With r²SCAN+rVV10, we obtain for olivine-type Mn₂SnSe₄ a hole mass (along b) of 0.31 m_e, a hole mass (along c) of 2.9 m_e and a hole mass (along a) of 37 m_e.
Calculations on NaSrCrF₆ [P2₁/c, monoclinic] with r²SCAN+U yield a hole mass (at 9° from [101]) of 42 m_e and a hole mass (along b) of 46 m_e.
Calculations on C11H16N2O6Zn [P1] with r²SCAN+rVV10 yield a hole mass (at 4° from a) of 2.2 m_e and a hole mass (at 18° from b) of 21 m_e.
With r²SCAN+U+rVV10, we obtain for KAgFeCl₅ [C2/c, monoclinic] a hole mass (along c) of 1.1 m_e, a hole mass (along b) of 15 m_e and a hole mass (normal to the bc plane) of 22 m_e.
Calculations on BaYAgO3 [P21/m] with r²SCAN yield a hole mass (along b) of 1.4 m_e, a hole mass (along a) of 4.3 m_e and a hole mass (normal to the ab plane) of 34 m_e.
With r²SCAN, we obtain for Bi₂₅VO₄₀ [C2, monoclinic] a hole mass (along a) of 9.9 m_e and a hole mass (along b) of 26 m_e.
With r²SCAN, we obtain for melilite-type Pb₂ZnSi₂O₇ a hole mass (in the ab plane) of 2.9 m_e and a hole mass (along c) of 9.0 m_e.
With r²SCAN, we obtain for cesium chlorate [R3m, rhombohedral] a hole mass (in the ab plane) of 7.5 m_e and a hole mass (along c) of 2.2 m_e.
Calculations on Cs₂CeNp₂Se₆ [C2/m, monoclinic] with r²SCAN+rVV10 yield a hole mass (along a) of 9.3 m_e and a hole mass (along b) of 20 m_e.
With r²SCAN+rVV10, we obtain for NbCl5 [P21/c] a hole mass (at 5° from [10−1]) of 3.9 m_e, a hole mass (along b) of 8.6 m_e and a hole mass (at 21° from [101]) of 12 m_e.
With r²SCAN, we obtain for Ag2Cr3NbS8 [C2] a hole mass (at 2° from [10−1]) of 0.36 m_e, a hole mass (at 22° from the normal to the ab plane) of 0.56 m_e and a hole mass (along b) of 1.7 m_e.
With r²SCAN+rVV10, we obtain for C4H6N2O [C2/c] a hole mass (along c) of 1.9 m_e, a hole mass (along b) of 2.6 m_e and a hole mass (normal to the bc plane) of 5.4 m_e.
With r²SCAN, we obtain for ScIn2F5 [C2/c] a hole mass (along b) of 0.35 m_e, a hole mass (at 9° from the normal to the bc plane) of 1.2 m_e and a hole mass (at 9° from c) of 10 m_e.
Calculations on Cs₂HgSiTe₄ [I4̄2m, tetragonal] with r²SCAN+rVV10 yield a hole mass (in the ab plane) of 0.90 m_e and a hole mass (along c) of 0.94 m_e.
Calculations on MnPdS₄ [Imma, orthorhombic] with r²SCAN yield a hole mass (along a) of 0.37 m_e, a hole mass (along b) of 1.9 m_e and a hole mass (along c) of 2.1 m_e.
Calculations on Ag₅(PO₄)Te [P4/nmm, tetragonal] with r²SCAN yield a hole mass (in the ab plane) of 0.39 m_e and a hole mass (along c) of 1.6 m_e.